Simulation summary

Ge5 N8 Si1 [R-3m, no. 166], -2.4% uniaxial strain along [1-100]
functional: r²SCAN
total energy per atom referenced to zero strain: 8.964 meV atom⁻¹
σ (uniaxial, tension positive): -12.10 GPa

Cl1 Sc1 Te1, atomically thin sheet, -1% uniaxial strain along a shortest lattice vector
functional: LDA
electron effective mass m*: 0.90 mₑ

Pt1 Si2 Ti1 [Pmma, no. 51]
functional: r²SCAN+rVV10
remark: doubtful: it includes the strain energy of another functional's geometry
heat of formation: -0.56 eV per atom

NiAs-type manganese monoselenide
functional: GGA-PBE
maximum spin magnetic moment on a single atom: 4.050 μB

SnSi2Ge3 [Cm]
functional: r²SCAN
V/N: 23.6 Å³/atom

wurtzite copper monoiodide
functional: LDA
frequency of the lowest Γ-point optical mode (negative values denote imaginary frequencies): 37.44 cm-1

In2GaAsSb2 [Imm2], +2.4% biaxial strain in the (010) plane
functional: r²SCAN
frequency of the lowest Γ-point optical mode (negative values denote imaginary frequencies): 44.03 cm-1

Fe2 Re1 [P6_3/mmc, no. 194]
functional: SevenNet-l3i5 (machine-learned potential)
elastic modulus C44: 106.9 GPa
ν (Hill average): 0.293
polycrystalline longitudinal sound velocity: 5.550 km s⁻¹
vt (polycrystal): 3.002 km s⁻¹
Debye characteristic temperature from elastic data: 438.7 K